| formula | space group | functional | remark | result |
|---|---|---|---|---|
| Ba2MgO3 | Immm, No. 71 | DFT-PBEsol | doubtful | hole mass (harmonic mean over directions) 1.464 m_e |
| RbKNb2O6 | I4mm, No. 107 | TM | doubtful | hole mass (harmonic mean over directions) 1.500 m_e |
| BaSr2H3O3Br3 | R3, No. 146 | DFT-r2SCAN | - | hole mass (harmonic mean over directions) 1.139 m_e; highest zone-centre vibration of the computed cell 3731 cm⁻¹; energy of mixing from SrHOBr and BaHOBr in the P3m1 structure -2.476 meV/atom |
| Pb5S2Se3 | R-3m, No. 166 | DFT-HSE06 | doubtful | hole mass (harmonic mean over directions) 0.139 m_e |
| Y2In2Se3S3 | P1, No. 1 | BEEF-vdW | doubtful | hole mass (harmonic mean over directions) 1.160 m_e |
| Rb3At2IBr3Cl3 | Cm | DFT-r2SCAN | doubtful | hole mass (harmonic mean over directions) 1.296 m_e |
| NaCd2GaS4 | I-42m, No. 121 | rev-vdW-DF2 | - | hole mass (harmonic mean over directions) 0.441 m_e |
| CdPbTeO6 | P312, No. 149 | DFT-PBEsol | doubtful | hole mass (harmonic mean over directions) 1.468 m_e |
| HfTi2O6 | Cm | MVS | - | hole mass (harmonic mean over directions) 1.598 m_e |
| Ag2TiCl6 | R-3 | r2SCAN+SOC | - | hole mass (harmonic mean over directions) 3.966 m_e |
| AlGa2NO7 | Cm | TASK | doubtful | hole mass (harmonic mean over directions) 2.834 m_e |
| Cs2Sb2SeTe3 | P1, No. 1 | r2SCAN+D4 | doubtful | hole mass (harmonic mean over directions) 2.463 m_e |
| ScYTl2Te3S | Pm | DFT-r2SCAN | - | hole mass (harmonic mean over directions) 0.268 m_e |
| YSi2TaO8 | I-4, No. 82 | DFT-r2SCAN | - | hole mass (harmonic mean over directions) 1.593 m_e |
| Al6P5As | C222, No. 21 | LAK | - | hole mass (harmonic mean over directions) 0.372 m_e |
| Mg2SeI2 | P-3m1, No. 164 | r2SCAN+D3(BJ) | - | hole mass (harmonic mean over directions) 0.540 m_e |
| Hg2Zn4S3Se3 | P3m1, No. 156 | DFT-r2SCAN | - | hole mass (harmonic mean over directions) 0.299 m_e |
| Be2Si2P3Sb | C2, No. 5 | DFT-PBEsol | - | hole mass (harmonic mean over directions) 0.258 m_e; highest zone-centre vibration of the computed cell 592.0 cm⁻¹; shear modulus (Hill average) 61.22 GPa; Young's modulus (Hill average) 148.7 GPa; Poisson's ratio (Hill average) 0.214; longitudinal speed of sound in a polycrystal 7.134 km/s |
| CuInCl4 | I-4, No. 82 | vdW-DF-cx | doubtful | hole mass (harmonic mean over directions) 5.744 m_e |
| Sr2CdPbTe4 | P2/m, No. 10 | DFT-r2SCAN | doubtful | hole mass (harmonic mean over directions) 0.824 m_e |
| SrPbBr4 | P4/mmm, No. 123 | MS1 | doubtful | hole mass (harmonic mean over directions) 1.271 m_e |
| CuAlBr4 | I-4 | DFT-PBEsol | doubtful | hole mass (harmonic mean over directions) 3.232 m_e |
| Rb2PdSeS | C2/m, No. 12 | DFT (LDA) | - | hole mass (harmonic mean over directions) 1.308 m_e; energy of mixing from Rb2PdS2 and Rb2PdSe2 in the Immm structure 5.036 meV/atom |
| MgAgScTe3 | Cm | vdW-DF | doubtful | hole mass (harmonic mean over directions) 1.160 m_e |
| Ba3NF3 | Pm-3m, No. 221 | DFT-PBEsol | - | hole mass (harmonic mean over directions) 0.427 m_e; shear modulus (Hill average) 28.05 GPa; Young's modulus (Hill average) 71.69 GPa; elastic constant C11 110.9 GPa; elastic constant C12 25.26 GPa |
| Cs2Na2HfTe4 | C222 | rev-vdW-DF2 | - | hole mass (harmonic mean over directions) 0.865 m_e |
| Na2HfI6 | R-3 | vdW-DF | - | hole mass (harmonic mean over directions) 0.884 m_e |
| RbAuSeO2 | C2/c, No. 15 | DFT-r2SCAN | - | hole mass (harmonic mean over directions) 2.220 m_e |
| Al2SeS | P2/m, No. 10 | DFT (LDA) | - | hole mass (harmonic mean over directions) 0.900 m_e |
| InSbV2O8 | P2, No. 3 | DFT-PBEsol | doubtful | hole mass (harmonic mean over directions) 1.552 m_e |
| Ag2HgCl2Br2 | C2, No. 5 | DFT-PBEsol | - | hole mass (harmonic mean over directions) 0.870 m_e; shear modulus (Hill average) 3.21 GPa; Young's modulus (Hill average) 8.74 GPa; Poisson's ratio (Hill average) 0.359; longitudinal speed of sound in a polycrystal 1.659 km/s |
| Cs2KH6N3 | Cm, No. 8 | DFT-r2SCAN | doubtful | hole mass (harmonic mean over directions) 3.609 m_e |